Simulation summary

Calculations on Ge5C3 in P3m1 with DFT (r2SCAN) yield an a-axis length of 3.518 Å, a cell length c of 11.66 Å, a crystallographic density D_x of 5.304 g/cm^3, a mean nearest-neighbour (NN) spacing of 1.999 Å, a minimum first-shell distance around Ge of 1.925 Å and a first-shell Ge bond distance (max.) of 2.480 Å.

With r²SCAN+rVV10, we obtain for ZrSnS4 in P2/m (remark: without LO-TO splitting) a highest-frequency Γ mode without LO–TO splitting of 336 cm⁻¹.

With DFT (r2SCAN), we obtain for Ti4In2CO in P-3m1 an atomic volume of 14.7 Å^3/atom.

Calculations on Nb2Mo2SSe7 in P3m1 (uniaxially strained by -0.8% along [1-100]) with PBE+D3(BJ) yield an a-axis length of 3.315 Å, a cell length c of 25.06 Å, a crystallographic density D_x of 6.670 g/cm^3, a mean nearest-neighbour (NN) spacing of 2.531 Å, a minimum first-shell distance around Se of 2.529 Å and a first-shell Se bond distance (max.) of 2.591 Å.